Simulation summary

According to r2SCAN meta-GGA, CoNi₂PtSi₄ (Pm, no. 6) (+2.4% biaxial strain in the (001) plane) has a maximum first-shell Co–neighbour separation r_max of 2.789 Å and a strain perpendicular to the (001) plane of -2.047 %. At the GGA-PBEsol level, Ni₅Pd₂ (R3̄m, no. 166) (no spin) (remark: doubtful: the average over energy may be far from the value at the Fermi level itself, and can even change the other way) shows a mean density of states in a window of roughly ±0.4 eV centred on EF of 2.039 states/eV per atom. At the GGA-PBEsol level, BLiO₂ (P2₁/c, no. 14) (at 6 GPa) (remark: doubtful) shows a direction-averaged hole mass mh (harmonic mean) of 2.338 m₀. According to PW91, Al₂Co (Cmmm, no. 65) has a mean density of states in a window of roughly ±0.2 eV centred on EF of 0.422 states/eV per atom.